First-principles data

cubic C (Fd-3m), (111) coherent twin boundary, at an electron carrier density ne of 2×10^20 cm^-3 by r2SCAN (remark: not checked against measurements) -> fault energy per unit area 129 mJ/m²
Si–O bond cleavage in the silicon oxynitride cluster model Si(NH2)3-OSiH3 by HF in aqueous solution, 1 M etchant, 3 more waters treated explicitly, associative channel by ωB97M-V/SMD//B3LYP-D4 (remark: this method missed its lab check; probably overstates the barrier, as another protonated group would leave first) -> electronic part (gas phase) of the Gibbs activation barrier at 25 °C 84.4 kJ mol⁻¹, ΔΔG‡_solv (continuum model, 25 °C) -8.6 kJ mol⁻¹, ZPE part of the Gibbs barrier (25 °C) -1.9 kJ mol⁻¹, thermal correction to ΔH‡ at 25 °C (ZPE not included) -1.5 kJ mol⁻¹, entropy term (-TΔS) of the free energy barrier at 25 °C 2.4 kJ mol⁻¹
a-HfO2 and a-SiO2 between two TiN(001) electrodes (+1.7 O/nm²), Ti atom (bonded to 6 N at 2.09 to 2.13 Å; 4.2 Å into the electrode from the electrode's outer plane against the amorphous SiO2) in a stack by LAK ΔSCF on r2SCAN geometries (remark: atoms' shifts narrowly missed their lab check; one small model of the interface) -> BE(Ti 2p3/2) from the Fermi level after calibration against a single measured line 455.01 eV, Ti 2p core-level shift relative to the mean binding energy inside the electrode 0.00 eV
gaseous chlorodimethylindium (InMe2Cl), C atom (bonded to 3 H and In; one of 2 alike), free molecule by PBEsol ΔSCF on r2SCAN+rVV10 geometries (remark: its lab check passed, but lacked some of these elements) -> C 1s CEBE (vs. vacuum, calibrated to one measured line) 290.19 eV, shift in C 1s core ionisation energy relative to carbon attached to 4 H in CH4 gas -0.65 eV
gas-phase dissociative ionization e⁻ + InMe(OtBu) → In(OtBu)⁺ + CH3 + 2 e⁻ by PBE0-D3(BJ)//ωB97X-D3(BJ) (remark: not checked against measurements) -> thermodynamic threshold (T = 0 K) 8.69 eV
gaseous SiHClI, name: chloroiodosilyl radical by ωB97M-V//ωB97X-D3(BJ) -> adiabatic ionization energy 7.49 eV
wet-etch step in which aqueous HF2⁻ breaks the Ge-Sn bond of the GeSn cluster model GeH2(OH)-SnH3, extra explicit H2O: 3, etchant: 1 mol/L, pathway: direct, no adduct by ωB97M-V/SMD//B3LYP-D4 (remark: this method missed its lab check) -> electronic energy ΔE of the prereaction complex referenced to the free reactants -35.4 kJ mol⁻¹, electronic energy of the first intermediate relative to the separated reactants (with the bond broken and a new group on the center) 31.6 kJ/mol, electronic energy of the second transition state relative to the separated reactants (Ge-F forms and H transfer) 36.2 kJ/mol, E_elec rel. to isolated reactants (2nd intermediate, bond broken, new group on centre) 26.4 kJ mol⁻¹, E_elec(TS3, H transfer) − ΣE_elec(isolated reactants) 48.7 kJ mol⁻¹, E_elec(PC) rel. to isolated reactants -44.0 kJ mol⁻¹
gaseous CuHCl, name: chlorohydridocopper by binary-encounter-Bethe (BEB) theory on Hartree-Fock orbitals with an ωB97M-V threshold (remark: not checked against measurements; Hartree-Fock's electronic state may differ from DFT's) -> total ionization cross section at an incident electron energy of 12 eV 0.355 Å², total ionization cross section at an incident electron energy of 15 eV 1.46 Å², total ionization cross section at an incident electron energy of 20 eV 3.15 Å², total ionization cross section at an incident electron energy of 30 eV 5.25 Å², total ionization cross section at an incident electron energy of 50 eV 6.82 Å², total ionization cross section at an incident electron energy of 70 eV 7.08 Å²
reaction Mo(N(CH3)2)2(NH2)* + H* → Mo(N(CH3)2)(NH2)* + HN(CH3)2* on Mo/N-terminated β-Mo2N(001) by harmonic transition-state theory on optB88-vdW//rev-vdW-DF2 (remark: the same calculation in rev-vdW-DF2 missed its lab check on barriers; the saddle is only one stage's, and another may be higher; DFT didn't follow the whole path) -> log10 of the forward rate constant in s⁻¹ at 200 °C, per site at unit coverages -4.0, log10 of the forward rate constant in s⁻¹ at 300 °C, per site at unit coverages -1.0, log10 of the forward rate constant in s⁻¹ at 400 °C, per site at unit coverages 1.1, common logarithm of the rate constant of the back reaction in s⁻¹ per site, at 300 °C and unit coverages 0.6
hydroxylated monoclinic ZrO2 (-111) surface with a bridging OH density of 4.5 nm⁻², reaction C2H3O2* + H2O → AcOH + OH* at a full inhibitor layer of acetic acid (bound by AcOH + OH* → C2H3O2* + H2O; 4.5 per nm²), 1.33 nm² surface unit cell by r2SCAN+rVV10 (remark: this method missed its lab check on layers' densities and losses) -> reaction energy from the separated reactants to the adsorbed products 0.06 eV, ΔE, separated reactants → separated products 1.16 eV, energy of desorption of the volatile product 1.10 eV
Tm-doped, O-deficient tetragonal ZrO2 (P42/nmc) with Tm on 18.8% of cation sites and compensating vacancies on 4.69% of O sites, σ = 0, single SQS configuration, Zr26Tm6O61 by r2SCAN+rVV10 (remark: not checked against measurements; nearer to cubic than to tetragonal) -> min(apc, bpc, cpc) 5.131 Å, intermediate pseudocubic lattice parameter 5.132 Å, longest pseudocubic lattice parameter 5.138 Å
Si2I6 (solid), molecular crystal, space group R-3, Z = 1 in the primitive cell by rev-vdW-DF2 (remark: this method missed its lab check on differences between like compounds) -> ΔE_ZPE (gas minus crystal) -1.1 kJ mol⁻¹
bare (110) face of tungsten, isopropoxodimethylaluminium adsorbed on a full inhibitor layer of (dimethylamino)trimethylsilane (bound by SiMe3(NMe2) → SiC5H14N* + ½ H2; 2.0 per nm²), less one molecule per cell,, 1.48 nm² surface unit cell by transition-state theory on r2SCAN+rVV10 (remark: not checked against measurements; with estimated vibrations) -> Arrhenius activation energy for molecular desorption (250 °C) 2.87 eV, lg(A/s⁻¹) for desorption of the undissociated molecule, T = 250 °C 19.9, log10(k_des/s⁻¹) for molecular desorption at 150 °C -14.3, log10(k_des/s⁻¹) for molecular desorption at 250 °C -7.8, log10(k_des/s⁻¹) for molecular desorption at 350 °C -3.3
reaction AlCl3* → AlCl2* + Cl* on Al/Ni-terminated NiAl(110) precovered with 7.5 Cl per nm², 0.94 nm² surface supercell by optB88-vdW//rev-vdW-DF2 (remark: the same calculation in rev-vdW-DF2 missed its lab check on clean surfaces' barriers; the barrier may be too high, as the path starts above the reactants' lowest state; the saddle has no imaginary mode on a rigid slab) -> ΔETS relative to the clean surface (gas-phase reference for both) 1.68 eV
MoC (P-6m2), Mo migration by the vacancy mechanism, self-diffusion by PBEsol on r2SCAN geometries (remark: not checked against measurements; activation energies built on it missed their lab check) -> migration barrier in all three dimensions 3.25 eV
SiO2(101) surface (α-cristobalite) bearing 4.9 OH/nm² as single silanols, reaction O-HfCl(OH)2* + H2O → O-Hf(OH)3* + HCl (co-reactant's ligand exchange; following O-H* + HfCl4 → O-HfCl3* + HCl and then O-HfCl3* + H2O → O-HfCl2(OH)* + HCl and then O-HfCl2(OH)* + H2O → O-HfCl(OH)2* + HCl; the grafted Hf is bonded to one O and one OH of the surface), surface cell area 1.63 nm² by transition-state theory on ωB97M-V//r2SCAN+rVV10 (remark: r2SCAN+rVV10 missed its lab check on barriers; the products lie above the transition state; the saddle may be that of another motion) -> log10 of the rate constant in s⁻¹ from the adsorbed state at 300 °C 5.4, log10 of the rate constant in s⁻¹ from the adsorbed state at 400 °C 6.5
SiH3Cl adsorbed on Si-terminated tetragonal MoSi2(112) precovered with 14.5 F per nm², 1.24 nm² cell by optB88-vdW//rev-vdW-DF2 (remark: the same calculation in rev-vdW-DF2 missed its lab check on clean surfaces; the surface itself rearranges; the layer has a lower arrangement that the search missed; may include a further rebuilding of the surface) -> binding energy to the surface (negative if bound) -0.46 eV, adsorption energy difference from the bare surface (positive if weaker) -0.06 eV
OsAl (Pm-3m), r2SCAN structure by r2SCAN + Boltzmann transport with a constant mean free path (remark: not checked against measurements) -> [ρ(B) − ρ(0)]/ρ(0) (orbital, B ⊥ J, mean of three axes, Bλ = 100 T nm) 0.49 %, [ρ(B) − ρ(0)]/ρ(0) (orbital, B ⊥ J, mean of three axes, Bλ = 1000 T nm) 14 %, orbital contribution to the longitudinal magnetoresistance at Bλ = 100 T nm, averaged over x, y and z 0.11 %, orbital contribution to the longitudinal magnetoresistance at Bλ = 1000 T nm, averaged over x, y and z 2.6 %
boron-doped AlN, hexagonal BN-like polymorph with planarity enforced, 8.33% cation-site doping, film constrained in plane to the (0001) net of the wurtzite phase, equibiaxial strain +3%, alloy modeled by one Al44B4N48 SQS by PBEsol (remark: not checked against measurements) -> relative energy with respect to the wurtzite film 210.8 meV per formula unit
a-AlOF, reaction Al(CH3)* + 2 F* → Al vacancy + AlF2(CH3)(g) at a top Al atom (originally bonded to 4 F and 2 O), 1.39 nm² supercell with the surface rebuilt by ωB97M-V//r2SCAN+rVV10 (remark: not checked against measurements; one site of one small amorphous model) -> desorption energy of the etching product 5.00 eV
atomic Cl adsorbed on Ni/Si-terminated NiSi(111) precovered with 3.5 Cl per nm², 1.16 nm² cell by rev-vdW-DF2 -> d_min(Cl–Si), adsorbate Cl to surface Si 2.11 Å
unsupported 8-cation-layer (011) slab cleaved from ferroelectric o-Hf0.5Zr0.5O2 (Pca21), P along c, Hf and Zr ordered on alternate planes, 1×2 in-plane supercell, transfer of 1 O²⁻ per 75 Å² from the negative side to the positive side by r2SCAN+rVV10 (remark: not checked against measurements) -> relative polar displacement (film center/bulk, along P_bulk) 112 %, in-plane polar displacement of cations relative to anions at the film centre (magnitude) 0.233 Å, polar cation shift u⊥ w.r.t. anions (film center, toward the + face) 0.223 Å
Ti(CH2)Cl3 on Al-terminated γ-TiAl(110) by r2SCAN+rVV10//rev-vdW-DF2 (remark: the same calculation in rev-vdW-DF2 missed its lab check; the slab's lower magnetic state isn't used) -> formation energy (reference phases: Ti(s), CH4(g), HCl(g), H2(g)) -4.97 eV
gas-phase ion-pair formation e⁻ + InBr3(SMe2) → InBr2(SMe2)⁺ + Br⁻ + e⁻ by PBE0-D3(BJ)//ωB97X-D3(BJ) (remark: not checked against measurements) -> thermodynamic threshold (T = 0 K) 6.77 eV